DFT results

PBEsol gives a (100)-oriented surface of MgSc₂V₂Cd [Cmmm, no. 65] (7.6 Å film) a mean NN distance of 2.606 Å, a height difference between the highest and lowest nuclei in the film of 6.329 Å and a shortest interatomic distance of 2.190 Å.
PBE predicts that a (11-20)-oriented surface of PbSb2O6-type SrSb₂O₆ [P-31m, no. 162] (5.4 Å film) has a mean NN distance of 1.988 Å, a height difference between the highest and lowest nuclei in the film of 4.489 Å and a shortest interatomic distance of 1.859 Å.
PBEsol gives a (11-20)-oriented surface of AgBiPI [R3m, no. 160] (4.1 Å film) a mean NN distance of 2.552 Å, a height difference between the highest and lowest nuclei in the film of 2.339 Å and a shortest interatomic distance of 2.431 Å.
PBE predicts that a (100)-oriented surface of HfTiO₄ [P2₁, no. 4] (14.8 Å film) has a mean NN distance of 1.965 Å, a height difference between the highest and lowest nuclei in the film of 14.12 Å and a shortest interatomic distance of 1.786 Å.
PBEsol predicts that a (11-20)-oriented surface of ScInAlN₃ [P3m1, no. 156] (4.7 Å film) has a mean NN distance of 2.086 Å, a height difference between the highest and lowest nuclei in the film of 3.438 Å and a shortest interatomic distance of 1.946 Å.
r2SCAN predicts that a (11-20)-oriented surface of PdAuCuSn₂ [P3m1, no. 156] (8.9 Å film) has a mean NN distance of 2.647 Å, a height difference between the highest and lowest nuclei in the film of 7.270 Å and a shortest interatomic distance of 2.578 Å.
r2SCAN gives a (110)-oriented surface of Ni₂GaAl [Fm-3m, no. 225] (4.1 Å film) a mean NN distance of 2.466 Å, a height difference between the highest and lowest nuclei in the film of 2.243 Å and a shortest interatomic distance of 2.458 Å.
r2SCAN predicts that a (101)-oriented surface of tetragonal Zr₂Fe (4.2 Å film) has a mean NN distance of 2.432 Å, a height difference between the highest and lowest nuclei in the film of 2.614 Å and a shortest interatomic distance of 2.369 Å.
PBE predicts that the (100) surface of Ga3Al2As5 [Imm2] (6.1 Å film) has a mean NN distance of 2.478 Å, a height difference between the highest and lowest nuclei in the film of 4.560 Å and a shortest interatomic distance of 2.454 Å.
PBEsol predicts that a (010)-oriented surface of NbWMo [Fmm2, no. 42] (6.8 Å film) has a mean NN distance of 2.710 Å, a height difference between the highest and lowest nuclei in the film of 4.599 Å and a shortest interatomic distance of 2.677 Å.
LDA predicts that a (001)-oriented surface of TiVSi₄ [P2/c, no. 13] (8.7 Å film) has a mean NN distance of 2.425 Å, a height difference between the highest and lowest nuclei in the film of 7.558 Å and a shortest interatomic distance of 2.394 Å.
LDA gives a (110)-oriented surface of ScInN₂ [P4/mmm, no. 123] (4.5 Å film) a mean NN distance of 2.167 Å, a height difference between the highest and lowest nuclei in the film of 2.352 Å and a shortest interatomic distance of 2.074 Å.
PBEsol predicts that the (10-10) surface of wurtzite CdTe [P63mc] (4.0 Å film) has a mean NN distance of 2.755 Å, a height difference between the highest and lowest nuclei in the film of 2.092 Å and a shortest interatomic distance of 2.755 Å.
PBE gives a (100)-oriented surface of CoSbO₄ [I-4m2, no. 119] (3.9 Å film) a mean NN distance of 1.905 Å, a height difference between the highest and lowest nuclei in the film of 2.757 Å and a shortest interatomic distance of 1.848 Å.
PBE gives a (010)-oriented surface of TiGeO₄ [Cmmm, no. 65] (6.5 Å film) a mean NN distance of 1.857 Å, a height difference between the highest and lowest nuclei in the film of 6.019 Å and a shortest interatomic distance of 1.804 Å.
PBE predicts that the (10-10) surface of ZrN [P63/mmc] (5.5 Å film) has a mean NN distance of 2.206 Å, a height difference between the highest and lowest nuclei in the film of 4.066 Å and a shortest interatomic distance of 2.185 Å.
PBEsol predicts that a (110)-oriented surface of Heusler TiCo₂Sn (8.5 Å film) has a mean NN distance of 2.446 Å, a height difference between the highest and lowest nuclei in the film of 6.865 Å and a shortest interatomic distance of 2.354 Å.
PBEsol predicts that a (11-20)-oriented surface of In₂Ga₃P₅ [R3m, no. 160] (7.9 Å film) has a mean NN distance of 2.388 Å, a height difference between the highest and lowest nuclei in the film of 6.885 Å and a shortest interatomic distance of 2.319 Å.
PBE gives a (001)-oriented surface of NiAl₄ [I4/m, no. 87] (5.8 Å film) a mean NN distance of 2.587 Å, a height difference between the highest and lowest nuclei in the film of 4.237 Å and a shortest interatomic distance of 2.497 Å.
rev-vdW-DF2 gives a sheet of MnFeP2S6 [C2] (2 layers) a mean NN distance of 2.141 Å, a thickness t measured between outermost atomic centres of 9.470 Å and an average layer-to-layer distance of 6.317 Å.
PBEsol predicts that a (10-10)-oriented surface of NiAs-type VP [P6₃/mmc, no. 194] (10.7 Å film) has a mean NN distance of 2.339 Å, a height difference between the highest and lowest nuclei in the film of 9.845 Å and a shortest interatomic distance of 2.291 Å.
PBEsol predicts that a (11-20)-oriented surface of PdAuSn₂ [P-3m1, no. 164] (4.2 Å film) has a mean NN distance of 2.687 Å, a height difference between the highest and lowest nuclei in the film of 2.922 Å and a shortest interatomic distance of 2.664 Å.
PBEsol predicts that a (11-20)-oriented surface of InAlAsSb [R3m, no. 160] (5.8 Å film) (remark: doubtful: the cell's symmetry or starting geometry may have kept it from a lower structure) has a mean NN distance of 2.658 Å, a height difference between the highest and lowest nuclei in the film of 4.775 Å and a shortest interatomic distance of 2.474 Å.
r2SCAN gives a (10-10)-oriented surface of HfZr₂S₆ [P-3m1, no. 164] (8.1 Å film) a mean NN distance of 2.443 Å, a height difference between the highest and lowest nuclei in the film of 7.336 Å and a shortest interatomic distance of 2.331 Å.